Calculated properties

1. Pd₂La₂Si [Immm, No. 71]: r²SCAN electron-phonon coupling constant λ 0.295, electrons' mean free path at 300 K 6.870 nm
2. Rb3LuCl6 [R-3]: WC bulk modulus 15 GPa
3. GaAlIn₂P₃As [Cm, No. 8], +1% biaxial strain parallel to (010), zero out-of-plane strain: PBEsol energy relative to the unstrained cell 2.469 meV/atom, mean in-plane stress, positive in tension 1.662 GPa
4. AlScO₃ [P2₁/m, No. 11]: AM05 electron effective mass 2.70 electron masses